Computed values

Compound & System & Functional & Remark & Result \\
\hline
amorphous InZnO_x (In/Zn = 5/1) & O atom (bonded to 3 In and 1 Zn; 2.70 Å from the defect) at an O vacancy with one H 2.8 Å away (charge -1; as H on metal; the missing O was bonded to 3 In; the metals nearest to the vacant site are In at 1.5 Å, In at 1.9 Å, In at 2.3 Å, In at 2.8 Å and In at 3.4 Å) & LAK on r²SCAN geometries & such values missed their lab check; a learned potential made the glass; metals trap two of the electrons, and in HSE06 such forms are almost never as stable as charge +1 & ¹⁷O quadrupole coupling constant (C_Q) -1.69 MHz \\
amorphous InGaO_x (In/Ga = 1/2) & O atom (bonded to 2 In and 1 Ga at 1.91 to 2.15 Å) (the lower in coupling of 2 such), no defects, quench #3 & LAK on r²SCAN geometries & such values missed their lab check; a learned potential made the glass & ¹⁷O quadrupole coupling constant (C_Q) -2.73 MHz \\
amorphous mixed oxide of indium, gallium and zinc in the atomic proportions 1:1:4 & O atom (bonded to 4 Zn; 3.14 Å from the defect) at an O vacancy with one H 4.2 Å away (charge -1; as H on metal; the missing O was bonded to 4 Zn; the metals nearest to the vacant site are Zn at 1.5 Å, Zn at 1.7 Å, In at 2.1 Å, Zn at 2.7 Å and Zn at 3.3 Å) & HSE06 on r²SCAN geometries & such values missed their lab check; a learned potential made the glass; it may ionize in a larger cell; metals trap two of the electrons, and in HSE06 such forms are almost never as stable as charge +1 & ¹⁷O quadrupole coupling constant (C_Q) -2.44 MHz \\
amorphous In-Ga-Zn oxide (In:Ga:Zn = 2:3:1) & O atom (bonded to 2 In, 1 Ga and 1 Zn at 1.86 to 2.39 Å), defect-free, quenched sample 4 & LAK on r²SCAN geometries & such values missed their lab check; a learned potential made the glass & ¹⁷O quadrupole coupling constant (C_Q) 3.36 MHz \\
amorphous In-Ga-Zn oxide (In:Ga:Zn = 1:4:1) & O atom (bonded to 3 Ga; 2.84 Å from the defect) at interstitial H (charge -1; as H on metal; nearest metals Ga at 1.6 Å, Zn at 2.4 Å, Ga at 2.8 Å, Zn at 2.9 Å and Ga at 3.0 Å) & LAK on r²SCAN geometries & such values missed their lab check; a learned potential made the glass; usually not the lowest form at this charge; the sign means little, as η is near 1 & ¹⁷O quadrupole coupling constant (C_Q) 3.58 MHz \\
amorphous Ga-Zn oxide (Ga:Zn = 1:1) & O atom (bonded to 2 Ga and 2 Zn at 1.90 to 2.27 Å), defect-free, quenched sample 7 & LAK on r²SCAN geometries & such values missed their lab check; a learned potential made the glass & ¹⁷O quadrupole coupling constant (C_Q) -3.23 MHz \\
amorphous InGaZnO4 (cooled at 3 K/ps) & O atom (bonded to 2 In and 2 Ga; 3.13 Å from the defect) at an O vacancy holding one H (charge -1; as H on metal; the missing O was bonded to 1 In, 1 Ga and 1 Zn; nearest metals Zn at 1.7 Å, In at 2.0 Å, Ga at 2.6 Å, Ga at 3.4 Å and Ga at 3.6 Å) & DFT (r2SCAN) & such values missed their lab check; a learned potential made the glass; metals trap two of the electrons, and in HSE06 such forms are almost never as stable as charge +1 & ¹⁷O quadrupole coupling constant (C_Q) 3.02 MHz; asymmetry η$_Q$ of the quadrupole coupling tensor 0.45 \\
amorphous mixed oxide of indium, gallium and zinc in the atomic proportions 2:1:3 & O atom (bonded to 2 In and 2 Zn; 3.64 Å from the defect) at interstitial H (charge +1; as a hydroxyl; nearest metals Zn at 2.4 Å, Zn at 2.5 Å, In at 2.5 Å, Ga at 2.7 Å and In at 2.7 Å) & LAK on r²SCAN geometries & such values missed their lab check; a learned potential made the glass; includes a lasting rearrangement of the glass; the sign means little, as η is near 1 & ¹⁷O quadrupole coupling constant (C_Q) 2.16 MHz \\
amorphous GaZnO_x (Ga/Zn = 5/1) & O atom (bonded to 3 Ga; 2.72 Å from the defect) at an O vacancy (charge 0; the missing O was bonded to 2 Ga and 1 Zn; nearest metals Zn at 1.6 Å, Ga at 1.7 Å, Ga at 1.7 Å, Ga at 3.2 Å and Ga at 3.7 Å) & LAK on r²SCAN geometries & such values missed their lab check; a learned potential made the glass & ¹⁷O quadrupole coupling constant (C_Q) 6.60 MHz \\
amorphous In-Ga oxide (In:Ga = 1:1) & O atom (bonded to 3 In; 3.76 Å from the defect) at interstitial H (charge -1; as a hydroxyl; nearest metals Ga at 2.3 Å, Ga at 2.6 Å, In at 2.6 Å, Ga at 2.6 Å and In at 2.7 Å) & HSE06 on r²SCAN geometries & such values missed their lab check; a learned potential made the glass; metals trap two of the electrons, and in HSE06 such forms are almost never as stable as charge +1; includes a lasting rearrangement of the glass & ¹⁷O quadrupole coupling constant (C_Q) 5.19 MHz \\
amorphous InZnO_x (In/Zn = 1/3) & O atom (of a hydroxyl; neighbours Zn at 2.04 Å (which has 5 O), Zn at 2.10 Å (4 O), Zn at 2.15 Å (4 O), In at 2.63 Å (4 O); H at 0.988 Å; 0.99 Å from the defect) at interstitial H (charge -1; as a hydroxyl; nearest metals Zn at 2.3 Å, Zn at 2.4 Å, Zn at 2.5 Å, Zn at 2.5 Å and Zn at 2.5 Å) & HSE06 on r²SCAN geometries & such values missed their lab check; a learned potential made the glass; it may ionize in a larger cell; metals trap two of the electrons, and in HSE06 such forms are almost never as stable as charge +1 & ¹⁷O quadrupole coupling constant (C_Q) -4.80 MHz; asymmetry η$_Q$ of the quadrupole coupling tensor 0.24 \\
amorphous InZnO_x (In/Zn = 1/2) & O atom (bonded to 4 Zn; 3.50 Å from the defect) at an O vacancy with one H 2.4 Å away (charge -1; as H on metal; the missing O was bonded to 2 In and 2 Zn; the metals nearest to the vacant site are In at 1.8 Å, Zn at 2.2 Å, In at 2.4 Å, Zn at 2.4 Å and Zn at 3.5 Å) & HSE06 on r²SCAN geometries & such values missed their lab check; a learned potential made the glass; it may ionize in a larger cell; metals trap two of the electrons, and in HSE06 such forms are almost never as stable as charge +1 & ¹⁷O quadrupole coupling constant (C_Q) 4.00 MHz \\